DFT (LDA) predicts that LaLu2Cu [P4mm] has a density of states within about 0.2 eV of the Fermi level of 1.326 states/eV per atom, a mean Fermi velocity of 2.815 10⁵ m/s, a shear modulus (Hill average) of 25.19 GPa, a Young's modulus (Hill average) of 65.61 GPa, an elastic constant C11 of 89.17 GPa and an elastic constant C12 of 34.88 GPa.
DFT (r2SCAN) gives BaZnBO₃F [P6̄, No. 174] ((112̄0) plane strained biaxially by +1%) a static permittivity of 10.
WC predicts that Rb₂GaH₅ (rubidium gallium hydride) [I4mm, No. 107] has an energy of formation of -0.2 eV per atom.
DFT-PBEsol gives KBrF2 [R-3m] a lowest optical phonon at the zone centre (negative if imaginary) of 97.10 cm⁻¹, a mean electronic relative permittivity of 2.226, a long-wavelength refractive index (mean over directions) of 1.492 and a birefringence (extraordinary less ordinary index) of 0.220.
DD-r2SCANH predicts that YO₂ (yttrium oxide) [C2/m, No. 12] (using the LuO₂ cell parameters) has a computed smallest direct gap of 7.215 eV.
MACE-MPA-0 (machine-learned potential) predicts that FeRuB2 [Imm2] (remark: without LO-TO splitting) has a top optical phonon of 717 cm⁻¹.
r2SCAN+rVV10 gives Co₃Ag₂Cu₃ intermetallic [P3m1, No. 156] an energy of formation of 0.2 eV per atom.
DFT (r2SCAN) gives BeCd₂O₃ (beryllium cadmium oxide) [Imm2, No. 44] ((001) plane strained biaxially by -0.8%) (remark: without LO-TO splitting) a top optical phonon of 765 cm⁻¹.
DFT (r2SCAN) predicts that NaZr₂BiTe₂ (sodium zirconium bismuth telluride) [R3̄m, No. 166] has a lattice constant a of 4.214 Å, a lattice constant c of 32.91 Å, a density of 6.591 g/cm³, a mean distance to the nearest neighbour of 3.001 Å, a shortest distance from Na to its first shell of neighbours of 3.215 Å and a longest distance from Na to its first shell of neighbours of 3.215 Å.
PET-OMat-S (machine-learned potential) predicts that Ta₃Mn₃Ir₃Al₂Tl [Imm2, No. 44] ((001) biaxial strain, ε∥ = -2.25%, ε⊥ = 0) has an energy relative to the unstrained cell of 25.03 meV/atom and a mean in-plane stress, positive in tension of -12.67 GPa.
DFT-PBEsol predicts that LiSr₂NTe [P4/mmm, No. 123] has a lowest optical phonon at the zone centre (negative if imaginary) of 79.99 cm⁻¹.
DFT-PBEsol gives TaAu₄ intermetallic [I4/m, No. 87] an elastic constant C33 of 234.8 GPa, an elastic constant C44 of 35.78 GPa, a Poisson's ratio (Hill average) of 0.426, a longitudinal speed of sound in a polycrystal of 3.544 km/s, a transverse speed of sound in a polycrystal of 1.269 km/s and an elastic Debye temperature of 167.2 K.
PET-OMat-S+D3(BJ) (machine-learned potential) predicts that ordered Ba₀.₈Ca₀.₂Se [I4/mmm, No. 139] (remark: without LO-TO splitting) has a top optical phonon of 199 cm⁻¹.
DFT-PBEsol gives ZnPbP₂ (zinc lead phosphide) [P4̄m2, No. 115] a volume of 23 Å³ per atom.
BEEF-vdW gives BeMg3S4 [P-43m] a highest zone-centre vibration of the computed cell of 450.6 cm⁻¹, a Poisson's ratio (Hill average) of 0.311, a longitudinal speed of sound in a polycrystal of 6.806 km/s, a transverse speed of sound in a polycrystal of 3.568 km/s and an elastic Debye temperature of 432.4 K.
r2SCAN+D3(BJ) gives WVS₃Te [P3m1, No. 156] an energy of formation of -0.8 eV per atom.